transition-state theory on r2SCAN+rVV10 predicts that one triplet O2 molecule in borosilicate glass with four B to 15 Si (modelled as Si30B8O72) (remark: not checked against measurements; the glass is a bond-switching model; the search can miss sites where the gas takes an electron or reacts; uncertain by an order of magnitude or more; a real film may be far more permeable) has a log10 permeability in mol/(m s Pa) at 25 °C (dilute-gas limit, median of 5 cells) of -24.1, a log10 permeability in mol/(m s Pa) at 200 °C (dilute-gas limit, median of 5 cells) of -20.7, a log10 permeability in mol/(m s Pa) at 400 °C (dilute-gas limit, median of 5 cells) of -19.0 and a log10 permeability in mol/(m s Pa) at 900 °C (dilute-gas limit, median of 5 cells) of -17.1.
PBEsol predicts that the band of the antisymmetric Si-C stretch of CH3 bonded to Si (mixed with the rock of CH3 bonded to Si; skeletal bend at Si bonded to two C and two N; the higher in wavenumber of 2 such; one mode per cell) at the reacting site after the step N-H* + SiMe3(NMe2) → N-SiMe2(NMe2)* + CH4 on (0001) face of beta-Si3N4 carrying 6.0 NH2 sites and 6.0 NH sites per nm² (lateral cell size 1.5 nm²) (remark: not checked against measurements; the product may have lower forms; rough, from few k-points) has an in-plane IR intensity per cell (x + y) of 140 km/mol.
r2SCAN predicts that a Ge dangling bond (backed by two Si and one Ge) with added SH near the interface of SiO2 on relaxed Si0.5Ge0.5(001) (at a depth of 0.9 Å in the Si0.5Ge0.5 from interface 1) (remark: one site in one model; this method missed its lab check) has an equilibrium S-H bond length, charge state 0 of 1.338 Å, an ωe of the S-H stretch, charge state 0 of 2715 cm-1, a S-H stretching-mode wavenumber including anharmonicity, charge state 0 of 2620 cm-1, a harmonic S–D stretching frequency, charge state 0 of 1950 cm-1 and an anharmonic fundamental S–²H stretch wavenumber, charge state 0 of 1900 cm-1.
r2SCAN gives an In atom (bonded to 5 O; 2.74 Å from the defect) at interstitial H (charge +1; as a hydroxyl; nearest metals Zn at 2.2 Å, Zn at 2.4 Å, Ga at 2.4 Å, In at 2.7 Å and Zn at 2.8 Å) in amorphous indium gallium zinc oxide with an atomic ratio of In:Ga:Zn = 1:3:6 (remark: such values missed their lab check, which had only other elements; a learned potential made the glass) an indium-115 quadrupolar coupling C_Q of -309 MHz and an electric field gradient asymmetry parameter of 0.13.
r2SCAN ΔSCF on HSE06 geometries gives a Si atom (bonded to 3 O at 1.58 to 1.62 Å and 1 F at 1.70 Å; bonded to the added F; 0.2 Å into the amorphous Al2O3 from the interface) at an O vacancy with added 2 F (charge 0; 0.2 Å into the amorphous Al2O3 from the interface) in a stack of amorphous Al2O3 on amorphous SiO2 (remark: atoms' shifts narrowly missed their lab check; one small model of the interface; the frozen core made Si's shifts 12% too large in test molecules; includes this model's interface dipole) a Si 2p XPS peak shift toward higher binding energy from the average position inside the amorphous SiO2 before the defect is introduced of 0.50 eV.
LAK ΔSCF on r2SCAN geometries predicts that an O atom (neighbours Ga at 1.85 Å (which has 4 O), In at 2.06 Å (5 O), In at 2.14 Å (5 O); 2.33 Å from the defect) at an O vacancy (charge +2; the missing O was bonded to 2 In and 1 Ga; nearest metals In at 2.5 Å, Ga at 2.6 Å, In at 2.6 Å, In at 3.2 Å and In at 3.5 Å) in amorphous In-Ga-Zn oxide (In:Ga:Zn = 4:1:1) (remark: not checked against measurements; a learned potential made the glass; without the cell's charged background, about 0.2 eV higher per unit of positive charge) has an O 1s chemical shift in binding energy, referenced to the average of all O sites in the defect-free film of 0.79 eV.
r2SCAN predicts that B on Si's site next to P on Si's site in alpha-quartz SiO2 (P3221) (net spin 1 μB at charge -1 and 0 μB at charge -2, in a metastable form at charge -1) (remark: one charge is never the lowest (negative U); the pair isn't bound at some charges; such values missed their lab check) has a ΔE_rel at q = -1, initial geometry q = -2 of 2.74 eV and a ΔE_rel at q = -2, initial geometry q = -1 of 2.60 eV.
r2SCAN predicts that Co substituting for Ga at a mixed (a+c) threading dislocation in GaN (P6_3mc) (b = 1/3⟨11-23⟩, line direction [0001], slip plane (1-100), lowest-energy core found, one defect every 10.4 Å along the line) (remark: an electronic state is unsure) has a nearest-neighbour distance of Co in the bulk, charge state -1 of 2.01 Å, a Löwdin partial charge of Co in the bulk for the -1 charge state of 1.22 e and a Hirshfeld magnetic moment of Co in the bulk in charge state -1 of 2.50 μ_B.
r2SCAN+rVV10 on rev-vdW-DF2 geometries gives an ordered monolayer of the carboxylic acid C13H23F3O2 (R-COOH → RCOO* + ½ H2, R = 12,12,12-trifluorododecyl) on pristine TiN(100) (remark: this kind of calculation missed its lab check) a most favourable monolayer density in terms of energy per molecule (of 3.2, 3.74 and 4.48) of 4.48 molecules/nm².
HSE06 gives an added N atom (bonded to 2 O at 1.23 to 1.24 Å and 1 In at 2.39 Å; 5.0 Å into the amorphous In2O3 from the interface) at N on O's site with added H (charge +6; 4.6 Å into the amorphous In2O3 from the interface) in a stack of amorphous HfO2 on amorphous In2O3 (remark: one small model of the interface; includes a wider rearrangement of the stack; an unsure alignment; atoms move off their sites) a ground-state N partial charge from intrinsic atomic orbitals of 0.37 e.
HSE06 ΔSCF on r2SCAN+rVV10 geometries predicts that an F atom (bonded to Si, and to Hf of the surface; F-Si 1.80 Å, F-surface Hf 2.19 Å) of intact adsorbed SiF4 on bare m-HfO2(-111) surface (coverage 0.76 × 10¹⁴ cm⁻²) (remark: its lab check passed, but had no case like this; at best metastable, as a reacted form is lower) has a F 1s core ionization energy (relative to the vacuum level of the surface with no adsorbate, calibrated using one experimental peak) of 690.76 eV.
RPBE on r2SCAN geometries gives Y on the Hf site (Y_{Hf}) in HfB2 (P6/mmm) (chemical potentials bounded by the elemental phases or spontaneous vacancy formation, competing compounds not considered) (remark: not checked against measurements; may not be converged with the cell's size) a heat of solution of bulk yttrium at the Hf-rich limit of 1.18 eV and a heat of solution of bulk yttrium at the B-rich limit of -1.75 eV.
HSE06 (relaxed in HSE06) predicts that substitutional F on the O site in amorphous Ga-Zn-O (Ga:Zn = 1:2) (at an O position whose bonds measured 1.86 and 1.88 Å to Ga and 1.96 Å to Zn before the defect was introduced) (remark: a learned potential made the glass; not checked against measurements; one site in one model) has a reaction energy ΔE for V_O (charge 0) + ½F2 → filled site (charge +1) with EF at the conduction band minimum (negative if favourable) of -4.22 eV and a reaction energy ΔE for V_O (charge +2) + ½F2 → filled site (charge +1) with EF at the conduction band minimum (negative if favourable) of -5.31 eV.
HSE06 predicts that La on the Hf site (La_{Hf}) in HfSiO4 (I4_1/amd) (charge 0, spin 1/2, about C1 symmetry, nucleus: Si with 4 O at 1.61 to 1.66 Å, 2.85 Å from the atom with the most spin) (remark: the defect's images may have set the spin's place) has an atomic spin population (Voronoi partitioning) of -0.004 electrons, a Ns↑ − Ns↓ in the atom's PAW sphere of -0.001 electrons and a p-orbital spin population in the atom's PAW sphere of -0.003 electrons.
HSE06 ΔSCF on r2SCAN geometries gives Si on Al's site next to Y on Al's site in alpha-Al2O3 (R-3c) (charge -1, atom: Y with 6 O at 2.15 to 2.22 Å and 1 Si at 2.61 Å, part of the defect) (remark: such values missed their lab check, which had only other elements) an Y 3d core-level binding energy shift relative to substitutional Y on the Al site in charge state 0 of -2.31 eV.
r2SCAN predicts that an O atom (bonded to 1 In and 2 Ga at 1.83 to 2.09 Å) (the 2nd highest in coupling of 3 such) in a-In-Ga-O (cation ratio In:Ga = 1:2) (quenched, defect-free, sample ID 6) (remark: such values missed their lab check; a learned potential made the glass) has a ¹⁷O QCC (C_Q) of 5.50 MHz and an electric field gradient asymmetry parameter of 0.35.
HSE06 gives Ag on the As site (Ag_{As}) in As2Se3 (C2/m) (4i site, CN = 6 (Se), d_avg = 2.68 Å, each μ equal to that of the pure element) (remark: not checked against measurements) a midgap formation energy of 0.32 eV, an equilibrium charge state for a mid-gap Fermi level of -2 e, a defect formation energy of the 0 charge state for EF at the valence band edge of 1.06 eV, a defect formation energy of the -1 charge state for EF at the valence band edge of 1.14 eV, a defect formation energy of the -2 charge state for EF at the valence band edge of 1.34 eV and a defect formation energy of the -4 charge state for EF at the valence band edge of 3.33 eV.
harmonic transition-state theory on RPBE//rev-vdW-DF2 gives the reaction H2O* + Cl* → HCl* + OH* on Ir(111) precovered with 7.8 Cl per nm² (simulation cell of 1.03 nm² in the surface plane) (remark: the layer rearranges into a higher form than its reference, and a lower one may exist; the barrier may be too high, as the path starts above the reactants' lowest state; the search may have missed a lower arrangement of the layer) a 200 °C forward rate constant per site at unit coverages, log10(k/s⁻¹) of 5.3, a 300 °C forward rate constant per site at unit coverages, log10(k/s⁻¹) of 6.8, a 400 °C forward rate constant per site at unit coverages, log10(k/s⁻¹) of 7.8 and a log10 of the reverse rate constant in s⁻¹ at 300 °C, per site at unit coverages of 9.6.
RPBE//r2SCAN+rVV10 predicts that the etch step Cl2(g) → Cl (held as an anion, near the surface but with no covalent bond to it) + Cl (on the site's own Si and its neighbour Si), with the surface's Si-Si (the named bond) parted (the first reaction of Cl2 near the Si-Si dimer bond of (*Si)2(*SiCl)SiCl; biaxially strained by -2%) on chlorine-passivated Si(100)-2×1 surface with one chlorine atom on each dimer atom (periodic slab with a lateral area of 1.14 nm²) (remark: not checked against measurements) has a reactant adsorption energy (negative if bound) of 0.12 eV and an E_rxn (product minus isolated reactants) of 1.03 eV.
HSE06 on r2SCAN geometries predicts that a Ga atom (bonded to 4 O; 2.29 Å from the defect) at interstitial H (charge -1; as H on metal; nearest metals Ga at 1.6 Å, Ga at 2.3 Å, Ga at 2.6 Å, Ga at 3.0 Å and Ga at 3.2 Å) in a-Ga-Zn-O (cation ratio Ga:Zn = 5:1) (remark: such values missed their lab check; a learned potential made the glass; usually not the lowest form at this charge) has a C_Q(⁷¹Ga) of -13.2 MHz.
PBEsol ΔSCF on r2SCAN+rVV10 geometries gives a surface Y atom (bonded to 5 O, and to O of the adsorbate; 1.5 Å below the adsorbate-free surface's top heavy atom; one of 3 alike) beside the adsorbed product of the step OH* + MeSO3H → O3SMe* + H2O on hydroxylated (111)-oriented slab of bixbyite Y2O3 with 3.1 bridged OH groups per nm² (coverage 0.52 × 10¹⁴ cm⁻²) (remark: its lab check passed, but had no case like this; the product may have lower forms; less sure for a transition metal in a compound) an Y 3d5/2 binding energy shift relative to the substrate peak of 0.20 eV.
r2SCAN predicts that a Zn atom (bonded to 3 O; to 4 O without the defect; 2.71 Å from the defect) at an O vacancy (charge 0; the missing O was bonded to 1 In and 3 Zn; nearest metals Zn at 1.7 Å, In at 2.4 Å, Zn at 2.4 Å, Zn at 2.7 Å and Zn at 3.0 Å) in a-In-Zn-O (cation ratio In:Zn = 1:2) (remark: such values missed their lab check; a learned potential made the glass) has a C_Q(⁶⁷Zn) of 54.4 MHz and an electric field gradient asymmetry parameter of 0.15.
r2SCAN+rVV10 gives the band of the skeletal bend at Al bonded to C and three O (the lower in wavenumber of 2 such; 2 modes per cell) at the reacting site before the step O-AlMe(OiPr)* + H2O → O-Al(OH)(OiPr)* + CH4 (earlier: AlMe2(OiPr) monomer binds at O-H and loses Me as CH4) on a-InGaZnO4 surface at a coverage of 6.9 OH/nm² (lateral cell size 1.2 nm²) (remark: such values missed their lab check in r2SCAN+rVV10; one small patch, and a learned potential made the glass) an ω_harm (lowest mode of the band) of 430 cm-1 and a harmonic vibrational frequency of the band's highest mode of 445 cm-1.
r2SCAN+rVV10 on rev-vdW-DF2 geometries gives an ordered monolayer of the thiol C11H24S (R-SH → RS* + ½ H2, R = undecyl) on bare Al(111) (3.63 molecules per nm², 1 per cell) (remark: this kind of calculation missed its lab check; such changes were mostly too negative; a thicker slab binds a little more weakly) a work function shift relative to the uncoated surface of -0.90 eV.